Simulation summary

| formula | symmetry | system | method | remark | result |
|---|---|---|---|---|---|
| ZrSSe | No. 187 | Se$_{S}^{0}$, 24-atom cell | PBE+D3(BJ) | - | density of states within about 0.4 eV of the Fermi level 0.255 states/eV per atom |
| Ge$_{4}$Si$_{3}$C | No. 156 | - | AM05 | - | density of states within about 0.4 eV of the Fermi level 0.109 states/eV per atom |
| Ni$_{3}$Si | No. 123 | Sb$_{Si}$, under +2% of biaxial strain in the (001) plane, 25% Sb | DFT (PBEsol) | doubtful: the average over energy may be far from the value at the Fermi level itself, and can even change the other way | density of states within about 0.4 eV of the Fermi level 0.536 states/eV per atom |
| Ag$_{9}$In$_{2}$Sn | No. 10 | Cu$_{Ag}$ (site 4 of 4), 1 in 18 | DFT (PBEsol) | - | density of states within about 0.4 eV of the Fermi level 0.295 states/eV per atom |
| SnMoSSe$_{3}$ | No. 8 | - | DFT-LDA | - | density of states within about 0.4 eV of the Fermi level 0.432 states/eV per atom |
| WTiRu$_{2}$O$_{8}$ | No. 35 | F$_{O}$ (site 1 of 4), 3.12% F | r2SCAN meta-GGA | doubtful: the average over energy may be far from the value at the Fermi level itself, and can even change the other way | density of states within about 0.4 eV of the Fermi level 0.358 states/eV per atom |
| Ge$_{2}$Si$_{3}$C$_{3}$Sn$_{2}$ | No. 160 | As$_{Sn}$ (3-fold site), 1 in 8 | r2SCAN meta-GGA | - | density of states within about 0.4 eV of the Fermi level 0.124 states/eV per atom |
| 1T-TiS2 | P-3m1 | Sb substituting for S, under +1.5% of biaxial strain in the (0001) plane, 1 in 18 | DFT (PBE) | - | density of states within about 0.4 eV of the Fermi level 0.373 states/eV per atom |
| Pt3Ge2 | Cmcm | - | r2SCAN meta-GGA | - | density of states within about 0.4 eV of the Fermi level 0.358 states/eV per atom |
| SnSi$_{3}$ | No. 187 | V$_{Si}^{0}$ (next to 1 Si and 3 Sn), 32-atom cell | DFT (PBE) | - | density of states within about 0.4 eV of the Fermi level 0.205 states/eV per atom |
| HfVMo$_{2}$ | No. 10 | - | DFT (PBEsol) | - | density of states within about 0.4 eV of the Fermi level 1.023 states/eV per atom |
| HfPtTe$_{4}$ | No. 12 | - | DFT-LDA | - | density of states within about 0.4 eV of the Fermi level 0.457 states/eV per atom |
| ZrNbCN | No. 123 | - | r2SCAN meta-GGA | - | density of states within about 0.4 eV of the Fermi level 0.360 states/eV per atom |
| Si$_{2}$CGe | No. 156 | V$_{Ge}^{0}$, 36-atom cell | DFT (PBEsol) | - | density of states within about 0.4 eV of the Fermi level 0.184 states/eV per atom |
| NbWS$_{2}$Se$_{2}$ | No. 156 | P$_{S}$ (next to 3 Nb), 1 in 8 | PBE+D3(BJ) | - | density of states within about 0.4 eV of the Fermi level 0.382 states/eV per atom |
| Ti$_{3}$Ta$_{3}$Ru$_{4}$Cu$_{2}$ | No. 164 | - | r2SCAN meta-GGA | - | density of states within about 0.4 eV of the Fermi level 0.511 states/eV per atom |
| RuCuGa$_{4}$ | No. 47 | Pt$_{Ru}$, 1 in 4 | DFT-LDA | - | density of states within about 0.4 eV of the Fermi level 0.346 states/eV per atom |
| HgLi$_{3}$ | No. 225 | - | DFT (PBE) | - | density of states within about 0.4 eV of the Fermi level 0.427 states/eV per atom |
| C15 ZrV$_{2}$ | No. 227 | - | r2SCAN meta-GGA | - | density of states within about 0.4 eV of the Fermi level 1.836 states/eV per atom |
| RhAl3 | P4/mmm | - | r2SCAN meta-GGA | - | density of states within about 0.4 eV of the Fermi level 0.373 states/eV per atom |
| Fe6Co5Ni | Pmmm | neutral Co vacancy (site 1 of 3), 24-atom cell | DFT (PBE) | - | density of states within about 0.4 eV of the Fermi level 0.797 states/eV per atom; spin polarisation near the Fermi level -60.94 %; net spin moment of the cell 50.47 μB; largest spin moment on one atom 2.839 μB |
| Mg$_{2}$AgZn | No. 225 | Zn$_{Mg}^{0}$, 32-atom cell | r2SCAN meta-GGA | - | density of states within about 0.4 eV of the Fermi level 0.248 states/eV per atom |
| GeSi2C2Sn | P3m1 | neutral Ge vacancy, 24-atom cell | DFT (PBE) | - | density of states within about 0.4 eV of the Fermi level 0.179 states/eV per atom |
| D03-ordered Fe$_{3}$Co | - | - | DFT (PBEsol) | - | density of states within about 0.4 eV of the Fermi level 0.736 states/eV per atom; spin polarisation near the Fermi level -1.11 %; largest spin moment on one atom 2.534 μB; energy of mixing from Fe and Co in the Im-3m structure -44.11 meV/atom |